First-principles data

With DFT (PBEsol), we obtain for the (010) surface of Pt2NiCuAl6 (space group Cm) (8.3 Å film) a work function of 4.7 eV.

Calculations on a neutral Sn_Pt center in PtPdSn4 (space group P4/mmm, #123) (24-atom cell, from the pure elements) with DFT (PBEsol) yield a defect formation energy of 2.5 eV.